First-principles data

formula & theory & surface active concentration C_act [10¹⁹ cm⁻³] \\
\hline
annealed Ge (top layer: 80 nm, P 2×10²⁰/cm³, substrate: Ga 5×10¹⁷/cm³, anneal: 650 °C, 1300 s) & VASP (LDA) & 3.31 \\
annealed Si (top layer: 50 nm, P 4×10²⁰/cm³, substrate: B 1×10¹⁷/cm³, anneal: 1250 °C, 0.0085 s) & r²SCAN solubility by mass action in a pair-diffusion simulation & 30.5 \\
20-nm-thick silicon with 4×10²⁰ P atoms/cm³ on a wafer with 1×10¹⁸ In atoms/cm³ following heat treatment at 1200 °C for 0.01 s & r²SCAN solubility by mass action in a pair-diffusion simulation & 27.6 \\
layer of germanium 60 nm thick, doped with 2×10¹⁹ cm⁻³ gallium on a substrate with 1×10¹⁶ cm⁻³ arsenic and heat-treated at 750 °C for 0.15 s & r²SCAN solubilities by mass action, with pair-diffusion equations & 2.00 \\